Experiment gives ZnGeN2 (Pna21) a band gap of 3.4 eV (vapor-liquid-solid grown, photoluminescence). Calculations on the (010) surface of orthorhombic ZnGeN2 (space group Pna21) (6.4 Å film) with PBEsol yield a computed VBM–CBM gap of 1.63 eV.

Calculations on a neutral F interstitial in ScInNb2O8 (space group P2) (24-atom cell) with PBEsol yield a maximum atomic displacement in the host lattice of 1.044 Å.

Calculations on In4N2PSb (space group P1, triclinic) with r2SCAN yield an a-axis length of 3.817 Å, a length of lattice vector b of 6.940 Å and a unit-cell edge length c of 7.046 Å.

Calculations on the (110) Heusler FeCo2Si surface (3.9 Å thin film) with PBEsol yield a density of electronic states g(E) within roughly 0.2 eV on either side of the Fermi level of 0.813 states/eV per atom, a spin polarization ratio near the Fermi energy of -27.63 % and a largest atomic spin magnetic moment of 2.846 μB.

Calculations on the (101) lithium magnesium nitride surface (space group P42/mmc, tetragonal) (11.5 Å thin film) with PBEsol+D3(BJ) yield a conduction band minimum below the vacuum level of 1.94 eV.

With PBE, we obtain for the (100) VNbO4 surface (space group I-4m2, tetragonal) (5.8 Å thin film) a total magnetic moment per atom of 0.26 Bohr magnetons per atom.

With r2SCAN+D3(BJ), we obtain for an isolated sheet of ordered GaTe0.5Se0.5 (space group P3m1, trigonal) (layer number N = 1) (remark: doubtful) an ionization potential of 5.33 eV.

Calculations on YF3 (space group Pm-3m) with r2SCAN0 yield a computed VBM–CBM gap of 10.43 eV.